According to r2SCAN, Ga4HgAs4S (11-20) in R3m (top layer Ga4HgAs4S, then Ga4HgAs4S) has a tensile surface stress averaged over directions of 0.5 N/m. According to r2SCAN, Ru2LaGe2 (103) in I4/mmm (top layer Ru, then Ge) has a tensile surface stress averaged over directions of 0.6 N/m. According to r2SCAN, Fe2MnGe2 (100) in Pmma (top layer half a layer of MnFe, then FeGe2) has a tensile surface stress averaged over directions of 0.7 N/m. According to r2SCAN, the (110) facet of indium (In) in I4/mmm (top layer half a layer of In, then In) has a tensile surface stress averaged over directions of 0.7 N/m.